Calculations on MgBeCu2F8 [P-1] with HISS yield an incompressibility of 81 GPa. Calculations on HfSnPtSe6 [Cm] with MACE-MPA-0+D3(BJ) (machine-learned potential) yield an incompressibility of 39 GPa. Calculations on CaAg2Se2 [P-3m1] with PET-OMAD-S (machine-learned potential) yield an incompressibility of 57 GPa. Calculations on Rh2CuAl [P4/mmm] with HSE06 yield an incompressibility of 209 GPa. With PBEsol, we obtain for La3Tl3Se2STe3 [Cm] an incompressibility of 34 GPa. Calculations on Hf2SiGeO8 [I-4m2] with PBEsol yield an incompressibility of 225 GPa. With PET-OMat-S (machine-learned potential), we obtain for RuIr7 [Fm-3m] an incompressibility of 329 GPa. Calculations on MgV2Rh3 [P4/mmm] with PBEsol yield an incompressibility of 181 GPa. Calculations on TiCuGeSi [P4/nmm] with PBEsol yield an incompressibility of 136 GPa. Calculations on La3Y3MgIn2Al3 [Imm2] with PET-OMat-S (machine-learned potential) yield an incompressibility of 51 GPa. With PBEsol, we obtain for Zr6Ni2ON [C2/m] an incompressibility of 167 GPa. Calculations on KHfF5 [Immm] with BLYP+U yield an incompressibility of 26 GPa. With PBEsol, we obtain for CaIrGaZn [R3m] an incompressibility of 72 GPa. Calculations on AgTlS [Pnma] with PET-OMAD-S (machine-learned potential) yield an incompressibility of 30 GPa. Calculations on Pt2S2SeTe [Pm] with HSE06+D3(BJ) yield an incompressibility of 82 GPa. With PBEsol, we obtain for ScGaAlN3 [P3m1] an incompressibility of 231 GPa. With PET-MAD-S 1.6 (machine-learned potential), we obtain for MoNAs [C2/m] an incompressibility of 101 GPa. Calculations on KGaSi [P6_3/mmc] with PBEsol yield an incompressibility of 36 GPa. With PBEsol, we obtain for LaAgPt2Tl2 [Cccm] an incompressibility of 110 GPa. Calculations on Sc2AuZn [P4/mmm] with MACE-MPA-0 (machine-learned potential) yield an incompressibility of 73 GPa. With PBEsol, we obtain for TiMoInC [P6_3mc] an incompressibility of 167 GPa. With PET-OMat-S (machine-learned potential), we obtain for Nb6MoPt [Pm-3] an incompressibility of 189 GPa. With PBEsol, we obtain for Au5Pb [R32] an incompressibility of 131 GPa. With PET-OMAD-S (machine-learned potential), we obtain for rock-salt SnTe [Fm-3m] an incompressibility of 44 GPa. Experimentally, it has a bulk modulus of 42 GPa (NaCl type, mean cation polyhedral modulus, equals crystal's by symmetry). Calculations on Cd2Zn2S3Se [Cmm2] with PBEsol yield an incompressibility of 66 GPa. With rVV10, we obtain for Ge3S5Se [R3] an incompressibility of 40 GPa. With PBEsol, we obtain for Sc3NbO [Pm-3m] an incompressibility of 113 GPa. With PET-OMAD-S+D3(BJ) (machine-learned potential), we obtain for TaS2H [R3m] an incompressibility of 69 GPa. With PET-MAD-S 1.6 (machine-learned potential), we obtain for Fr2AgBiCl6 [Fm-3m] an incompressibility of 29 GPa. Calculations on Nb2WMo [Pmmm] with PBEsol yield an incompressibility of 243 GPa. With PBEsol, we obtain for Ti2SiSn [I-4m2] an incompressibility of 130 GPa. Calculations on K2AuAs [Cmcm] with PET-OMAD-S+D3(BJ) (machine-learned potential) yield an incompressibility of 28 GPa.